Calculated properties

1. CsKBi2O4 in C2: MACE-MPA-0 (machine-learned potential) Voigt–Reuss–Hill shear modulus 7.34 GPa, modulus of elasticity (Hill average) 18.98 GPa, highest zone-center phonon frequency of the computed cell 523.0 1/cm, mixing energy relative to KBiO2 and CsBiO2 in the C2/c structure 19.36 meV per atom, polycrystalline Poisson's ratio ν (Hill average) 0.293, longitudinal sound velocity vl (polycrystalline) 2.126 km/s
2. Ta3Cu2Al3 in P3m1: PET-OMat-S (machine-learned potential) Voigt–Reuss–Hill shear modulus 47.26 GPa, modulus of elasticity (Hill average) 125.3 GPa, second-order elastic constant C11 193.7 GPa, second-order elastic constant C12 119.4 GPa, second-order elastic constant C13 49.25 GPa, second-order elastic constant C33 255.0 GPa
3. Ba2GaNbO6 in Fm-3m: r2SCAN Voigt–Reuss–Hill shear modulus 93.49 GPa, modulus of elasticity (Hill average) 237.0 GPa, second-order elastic constant C11 258.4 GPa, second-order elastic constant C12 125.5 GPa, second-order elastic constant C44 117.5 GPa
4. RhCuAl6 in P4/mmm: MACE-MPA-0 (machine-learned potential) Voigt–Reuss–Hill shear modulus 35.26 GPa, modulus of elasticity (Hill average) 96.09 GPa, second-order elastic constant C11 162.7 GPa, second-order elastic constant C12 96.72 GPa, second-order elastic constant C13 90.96 GPa, second-order elastic constant C33 167.2 GPa
5. Li2YRhO4 in P2/m: SevenNet-l3i5 (machine-learned potential) Voigt–Reuss–Hill shear modulus 37.69 GPa, modulus of elasticity (Hill average) 99.32 GPa, polycrystalline Poisson's ratio ν (Hill average) 0.318, longitudinal sound velocity vl (polycrystalline) 5.251 km/s, transverse elastic wave velocity in the polycrystal 2.714 km/s, Debye temperature ΘD from the average sound velocity 407.5 K
6. Ti6Zn2Al3In in I4mm: SevenNet-l3i5 (machine-learned potential) Voigt–Reuss–Hill shear modulus 42.41 GPa, modulus of elasticity (Hill average) 113.8 GPa, highest zone-center phonon frequency of the computed cell 318.4 1/cm, mixing energy relative to Ti3ZnAl2 and Ti3ZnIn2 in the P4/mmm structure -3.121 meV per atom, polycrystalline Poisson's ratio ν (Hill average) 0.341, longitudinal sound velocity vl (polycrystalline) 5.811 km/s
7. Ni3PdSi8 in Pm-3m: PET-OMat-S (machine-learned potential) Voigt–Reuss–Hill shear modulus 26.58 GPa, modulus of elasticity (Hill average) 74.94 GPa, highest zone-center phonon frequency of the computed cell 384.3 1/cm, mixing energy relative to NiSi2 and PdSi2 in the Fm-3m structure 13.34 meV per atom, polycrystalline Poisson's ratio ν (Hill average) 0.410, longitudinal sound velocity vl (polycrystalline) 5.897 km/s
8. ordered FeSi0.75Ge0.25 in Im-3m: PET-OMat-S (machine-learned potential) Voigt–Reuss–Hill shear modulus 109.5 GPa, modulus of elasticity (Hill average) 282.6 GPa, highest zone-center phonon frequency of the computed cell 366.3 1/cm, mixing energy relative to FeSi and FeGe in the Pm-3m structure 29.26 meV per atom, polycrystalline Poisson's ratio ν (Hill average) 0.290, longitudinal sound velocity vl (polycrystalline) 7.133 km/s